DFT results

Within r2SCAN meta-GGA, rhombohedral Ac2CTe (R-3m) is found to have a compression modulus of 66 GPa.
monoclinic AlCu4Si (P21/m) was studied in r2SCAN meta-GGA, where its compression modulus equals 152 GPa.
monoclinic Sn4HfIn11O24 (C2) was studied in r²SCAN+rVV10, where its compression modulus equals 147 GPa.
hexagonal ReWVS6 (P63/m) was studied in r²SCAN+rVV10, where its compression modulus equals 55 GPa.
Within r2SCAN meta-GGA, hexagonal Sc2B2Se (P-6m2) is found to have a compression modulus of 141 GPa.
Within r2SCAN meta-GGA, orthorhombic PtI2 (platinous iodide) (Pmna) is found to have a compression modulus of 7 GPa.
Within r²SCAN+rVV10, NaCuMo2N4 (R-3m) is found to have a compression modulus of 196 GPa.
Within r2SCAN meta-GGA, hexagonal ScTlS2 (P63/mmc) is found to have a compression modulus of 56 GPa.
Within r2SCAN meta-GGA, monoclinic FeCa6N5 (C2) is found to have a compression modulus of 71 GPa.
tetragonal Ti3O4 (I41md) was studied in r²SCAN+U, where its compression modulus equals 176 GPa.
rhombohedral Ag3YS2Cl2 (R-3m) was studied in r2SCAN meta-GGA, where its compression modulus equals 59 GPa.
Within r²SCAN+rVV10, orthorhombic ordered Mg0.25Cd0.75Sb2 (C222) is found to have a compression modulus of 36 GPa.
Within r²SCAN+U, TlCu3O2 (F-43m) is found to have a compression modulus of 13 GPa.
Sr8Be2GeSi5B4O28 (P1) was studied in r2SCAN meta-GGA, where its compression modulus equals 108 GPa.
Within DFT (PBEsol), tetragonal Os4HfMgSc4 (P4/m) is found to have a compression modulus of 147 GPa.
Within r2SCAN meta-GGA, triclinic NaLaSn2P4S12 (P1) is found to have a compression modulus of 25 GPa.
orthorhombic BeTi3B5 (Cmcm) was studied in r2SCAN meta-GGA, where its compression modulus equals 234 GPa.
orthorhombic CuMgVO5H (P212121) was studied in r2SCAN meta-GGA, where its compression modulus equals 87 GPa.
CuBe4 (I4/m) was studied in r2SCAN meta-GGA, where its compression modulus equals 139 GPa.
pyrochlore bismuth iridate was studied in r2SCAN meta-GGA, where its compression modulus equals 205 GPa.
orthorhombic Hf3C2N (Immm) was studied in r2SCAN meta-GGA, where its compression modulus equals 259 GPa.
monoclinic La2ThGeNb2O12 (C2/c) was studied in r2SCAN meta-GGA, where its compression modulus equals 140 GPa.
CuSc2Te4 (Fd-3m) was studied in r2SCAN meta-GGA, where its compression modulus equals 54 GPa.
Within DFT (PBEsol), Zn3BeB6O13 (R3m) is found to have a compression modulus of 177 GPa.